Q: What does r²SCAN give for an O atom (bonded to 2 In and 1 Ga at 1.97 to 2.08 Å) in amorphous InGaZnO$_{4}$ (defect-free, quenched sample 2) (remark: such values missed their lab check; a learned potential made the glass)?
A: The ¹⁷O quadrupole coupling C_Q (eQV_zz/h) is 3.50 MHz and the η (EFG) is 0.49.

Task: estimate the HSE06 on r2SCAN geometries result for an O atom (bonded to 3 In and 1 Ga; 3.84 Å from the defect) at interstitial H (charge -1; as H on metal; nearest metals Ga at 1.7 Å, In at 1.9 Å, Zn at 2.2 Å, Ga at 3.0 Å and In at 3.4 Å) in amorphous oxide with a metal composition of In:Ga:Zn = 3:1:2 (remark: such values missed their lab check; a learned potential made the glass; the structure isn't a minimum in HSE06; usually not the lowest form at this charge).
Answer: ¹⁷O quadrupole coupling C_Q (eQV_zz/h) -2.31 MHz

Task: estimate the LAK on r2SCAN geometries result for an O atom (bonded to 4 Zn; 2.13 Å from the defect) at an O vacancy (charge 0; the missing O was bonded to 1 In and 3 Zn; nearest metals Zn at 1.7 Å, In at 1.9 Å, Zn at 1.9 Å, Zn at 2.2 Å and Zn at 3.0 Å) in a-InZnO (In:Zn = 1:3) (remark: such values missed their lab check; a learned potential made the glass; it may ionize in a larger cell).
Answer: ¹⁷O quadrupole coupling C_Q (eQV_zz/h) 2.89 MHz

Q: What does r2SCAN with semicore states give for an O atom (bonded to 2 In and 2 Zn at 2.03 to 2.21 Å) in a-InZnO (In:Zn = 1:1) (defect-free, quenched sample 1) (remark: such values missed their lab check; a learned potential made the glass)?
A: The ¹⁷O quadrupole coupling C_Q (eQV_zz/h) is 2.25 MHz.